1. monoclinic hafnium dioxide (P2_1/c, #14), Cu_i–Mg_Hf, charge 0, spin 1/2, about C1 symmetry, nucleus: Hf with 7 O at 2.00 to 2.28 Å, 3.77 Å from the atom with the most spin: PBEsol on HSE06 geometries (remark: hardly checked against measurements for such a metal; the isotropic part lacks core polarization) isotropic ¹⁷⁷Hf hyperfine coupling a 4.21 MHz, axial ¹⁷⁷Hf hyperfine coupling b (A∥ = a + 2b) 1.03 MHz